* rhombohedral ordered Mg₀.₅Zn₀.₅SnO₃ in R3, (0001) plane strained biaxially by +2.4%: PBEsol lattice parameter along the a axis 5.418 angstrom, cell length c 13.83 angstrom, crystal density 5.993 g/cm^3, nearest-neighbor distance averaged over all atoms 2.061 angstrom, shortest Zn nearest-neighbour distance 2.056 angstrom, longest center-to-vertex distance in the Zn coordination polyhedron 2.056 angstrom
* monoclinic GeSi₂N₄ in Pm, pressure: 5 GPa: PBE lattice parameter along the a axis 7.741 angstrom, unit-cell edge length b 2.967 angstrom, cell length c 7.759 angstrom, crystal density 3.968 g/cm^3, nearest-neighbor distance averaged over all atoms 1.752 angstrom, shortest Si nearest-neighbour distance 1.717 angstrom
* Pt4Co2Ge3 in Amm2, -0.5% biaxial strain in the (001) plane: PBE lattice parameter along the a axis 3.657 angstrom, unit-cell edge length b 10.86 angstrom, cell length c 6.602 angstrom, crystal density 14.14 g/cm^3, nearest-neighbor distance averaged over all atoms 2.436 angstrom, shortest Ge nearest-neighbour distance 2.371 angstrom
* orthorhombic FePtKF₅ in Imma: PBE+U lattice parameter along the a axis 6.432 angstrom, unit-cell edge length b 7.438 angstrom, cell length c 10.85 angstrom
* BaSrTi2O6 in Amm2, +3% biaxial strain in the (001) plane: PBEsol lattice parameter along the a axis 8.084 angstrom, unit-cell edge length b 5.749 angstrom, cell length c 5.508 angstrom, crystal density 5.406 g/cm^3, nearest-neighbor distance averaged over all atoms 2.067 angstrom, shortest Sr nearest-neighbour distance 2.641 angstrom
* trigonal ZnCd₂Cl₆ in P3̄m1, +4.5% strain applied along the [112̄0] axis: r²SCAN+D3(BJ) lattice parameter along the a axis 3.714 angstrom, cell length c 17.33 angstrom, crystal density 3.916 g/cm^3, nearest-neighbor distance averaged over all atoms 2.530 angstrom, shortest Cl nearest-neighbour distance 2.400 angstrom, longest center-to-vertex distance in the Cl coordination polyhedron 2.649 angstrom
* monoclinic ordered Ge₀.₂₅Si₀.₇₅O₂ in C2/m, (001) plane strained biaxially by -0.8%: PBEsol lattice parameter along the a axis 8.424 angstrom, unit-cell edge length b 5.424 angstrom, cell length c 4.294 angstrom, crystal density 4.823 g/cm^3, nearest-neighbor distance averaged over all atoms 1.770 angstrom, shortest O nearest-neighbour distance 1.755 angstrom
* MgMnFe4O8 in F-43m: PBE+U lattice parameter along the a axis 8.583 angstrom